Computed values

Crystal	Symmetry	Theory	E_form [eV per atom]
tribasic lead sulfate (Pb4O2(SO4)(OH)2)	-	r2SCAN+rVV10	-1.40
C13H14N6O6	P-1, triclinic	r2SCAN+rVV10	-0.38
BaLaAgTe3	P21/m, monoclinic	r2SCAN+rVV10	-1.54
NiPdCuAu	I-4m2, tetragonal	DFT-r2SCAN	-0.02
C16H6N4O4	P21, monoclinic	r2SCAN+rVV10	0.06
LaInO3	P21/m, monoclinic	DFT-r2SCAN	-2.72
SrMnTa2N4	Cmcm, orthorhombic	DFT-r2SCAN	-1.07
CsCaAs	P4/nmm, tetragonal	r2SCAN+rVV10	-1.08
YMgPdAu	F-43m, cubic	DFT-r2SCAN	-0.79
Heusler UNi2Sn	-	DFT-r2SCAN	-0.26
KCuPO4	Pbca, orthorhombic	r2SCAN+U	-2.10
WRu3	Pmmn, orthorhombic	DFT-r2SCAN	-0.04
Sc2PTe	P63/mmc	DFT-r2SCAN	-1.61
Ba2LaTe3	P-3m1	r2SCAN+rVV10	-2.00
NiIrCu2	P4mm	DFT-r2SCAN	0.07
CdRuF6	R-3, rhombohedral	DFT-r2SCAN	-2.18
Sr2Au3Zn5	Ibam, orthorhombic	DFT-r2SCAN	-0.48
Mg5Zn	Pmma, orthorhombic	DFT-r2SCAN	-0.01
ZrNi2Ir	P4/mmm	DFT-r2SCAN	-0.56
C12H14O4S	P21, monoclinic	r2SCAN+rVV10	-0.27
Sc2ZrZn5	Amm2, orthorhombic	DFT-r2SCAN	-0.31
Fe3CrV4O16	C2, monoclinic	r2SCAN+U	-2.13
La5In3Br	P63/mcm, hexagonal	DFT-r2SCAN	-0.84
K3TlNp2Te6	C2/m, monoclinic	r2SCAN+rVV10	-1.14
CaAsO3	P1	DFT-r2SCAN	-2.19
RhSbSe	Pca21, orthorhombic	DFT-r2SCAN	-0.64
Ca3La3Pt4	Amm2	DFT-r2SCAN	-0.99
LaPt7Sb2P2	I4/mmm	DFT-r2SCAN	-0.65
ZrTaRu2	P4/mmm, tetragonal	DFT-r2SCAN	-0.53
RbK2PdF6	P21/c, monoclinic	DFT-r2SCAN	-2.44
Co3B	Cmcm, orthorhombic	DFT-r2SCAN	-0.10
BaInGa	P4/nmm, tetragonal	DFT-r2SCAN	-0.54